HSE06 ΔSCF on r2SCAN+rVV10 geometries predicts that a Sn atom (in C6H18N3Sn; bonded to 3 N, and to 2 O of the surface) of the adsorbed product of the step Sn(NMe2)4 → Sn(NMe2)3* + NMe2* on clean m-HfO₂(1̄11) (surface concentration Γ = 0.76 nm⁻²) (remark: not checked against measurements; the product may have lower forms) has a core-level Sn 3d5/2 binding-energy shift (relative to Sn bonded to 4 N in gaseous Sn(NMe2)4) of 0.67 eV.